{"formula": "Mo(NH2)(PF3)* → Mo(NH2)* + PF3* on the Mo/N-terminated β-Mo2N(001) surface", "xc": "rev-vdW-DF2", "remark": "further bonds break past the saddle", "r(Mo···P) of the scissile bond in the transition structure [Å]": 3.49, "imaginary frequency of the transition state (magnitude, rigid slab) [cm⁻¹]": 33, "Bader charge on the adsorbate in the transition state (net) [e]": -0.95, "E_ZPE(TS) − E_ZPE(IS) [eV]": -0.02}